SrGe2P2 (space group R-3m)
functional: r2SCAN+rVV10
square root of the per-axis mean-square displacement (MSD) of Sr at 0 K: 0.042 Å
square root of the per-axis mean-square displacement (MSD) of Ge at 0 K: 0.045 Å
square root of the per-axis mean-square displacement (MSD) of P at 0 K: 0.050 Å

goethite (FeO(OH)) (space group Pnma)
functional: r2SCAN+U
square root of the per-axis mean-square displacement (MSD) of Fe at 0 K: 0.039 Å
square root of the per-axis mean-square displacement (MSD) of O at 0 K: 0.055 Å
square root of the per-axis mean-square displacement (MSD) of H at 0 K: 0.126 Å

PtSn4 (space group Ccce)
functional: r²SCAN
square root of the per-axis mean-square displacement (MSD) of Pt at 0 K: 0.033 Å
square root of the per-axis mean-square displacement (MSD) of Sn at 0 K: 0.040 Å

V6C5 (space group P3112)
functional: r²SCAN
square root of the per-axis mean-square displacement (MSD) of V at 0 K: 0.035 Å
square root of the per-axis mean-square displacement (MSD) of C at 0 K: 0.049 Å

ZrAs2O7 (space group C2/c)
functional: r²SCAN
square root of the per-axis mean-square displacement (MSD) of Zr at 0 K: 0.035 Å
square root of the per-axis mean-square displacement (MSD) of As at 0 K: 0.037 Å
square root of the per-axis mean-square displacement (MSD) of O at 0 K: 0.063 Å

ScWN3 (space group P21/m)
functional: r²SCAN
square root of the per-axis mean-square displacement (MSD) of Sc at 0 K: 0.041 Å
square root of the per-axis mean-square displacement (MSD) of W at 0 K: 0.027 Å
square root of the per-axis mean-square displacement (MSD) of N at 0 K: 0.054 Å

RhSeF (space group C2/m)
functional: r2SCAN+rVV10
square root of the per-axis mean-square displacement (MSD) of Rh at 0 K: 0.035 Å
square root of the per-axis mean-square displacement (MSD) of Se at 0 K: 0.038 Å
square root of the per-axis mean-square displacement (MSD) of F at 0 K: 0.061 Å

Y2O2(SeO4) (space group I41/acd)
functional: r²SCAN
square root of the per-axis mean-square displacement (MSD) of Y at 0 K: 0.035 Å
square root of the per-axis mean-square displacement (MSD) of Se at 0 K: 0.034 Å
square root of the per-axis mean-square displacement (MSD) of O at 0 K: 0.057 Å

NaFeAs (space group P4/nmm)
functional: r²SCAN
square root of the per-axis mean-square displacement (MSD) of Na at 0 K: 0.069 Å
square root of the per-axis mean-square displacement (MSD) of Fe at 0 K: 0.045 Å
square root of the per-axis mean-square displacement (MSD) of As at 0 K: 0.042 Å

CrMoSiO6 (space group P4_2nm)
functional: r2SCAN+U
square root of the per-axis mean-square displacement (MSD) of Cr at 0 K: 0.034 Å
square root of the per-axis mean-square displacement (MSD) of Mo at 0 K: 0.029 Å
square root of the per-axis mean-square displacement (MSD) of Si at 0 K: 0.039 Å
square root of the per-axis mean-square displacement (MSD) of O at 0 K: 0.049 Å

CsRbZnBr4 (space group P2_1/m)
functional: r2SCAN+rVV10
square root of the per-axis mean-square displacement (MSD) of Cs at 0 K: 0.056 Å
square root of the per-axis mean-square displacement (MSD) of Rb at 0 K: 0.060 Å
square root of the per-axis mean-square displacement (MSD) of Zn at 0 K: 0.053 Å
square root of the per-axis mean-square displacement (MSD) of Br at 0 K: 0.060 Å

Chevrel-phase YMo6S8 (space group R-3)
functional: r²SCAN
square root of the per-axis mean-square displacement (MSD) of Y at 0 K: 0.067 Å
square root of the per-axis mean-square displacement (MSD) of Mo at 0 K: 0.032 Å
square root of the per-axis mean-square displacement (MSD) of S at 0 K: 0.047 Å

Li3AlBi2 (space group Ibam)
functional: r²SCAN
square root of the per-axis mean-square displacement (MSD) of Li at 0 K: 0.122 Å
square root of the per-axis mean-square displacement (MSD) of Al at 0 K: 0.059 Å
square root of the per-axis mean-square displacement (MSD) of Bi at 0 K: 0.040 Å

Mg2GeS4 (space group I-42m)
functional: r²SCAN
square root of the per-axis mean-square displacement (MSD) of Mg at 0 K: 0.062 Å
square root of the per-axis mean-square displacement (MSD) of Ge at 0 K: 0.043 Å
square root of the per-axis mean-square displacement (MSD) of S at 0 K: 0.057 Å

Ca2LaRuO6 (space group P-1)
functional: r²SCAN
square root of the per-axis mean-square displacement (MSD) of Ca at 0 K: 0.049 Å
square root of the per-axis mean-square displacement (MSD) of La at 0 K: 0.034 Å
square root of the per-axis mean-square displacement (MSD) of Ru at 0 K: 0.030 Å
square root of the per-axis mean-square displacement (MSD) of O at 0 K: 0.059 Å

Cu3TaTe3Se (space group R3m)
functional: r2SCAN+rVV10
square root of the per-axis mean-square displacement (MSD) of Cu at 0 K: 0.049 Å
square root of the per-axis mean-square displacement (MSD) of Ta at 0 K: 0.031 Å
square root of the per-axis mean-square displacement (MSD) of Te at 0 K: 0.038 Å
square root of the per-axis mean-square displacement (MSD) of Se at 0 K: 0.042 Å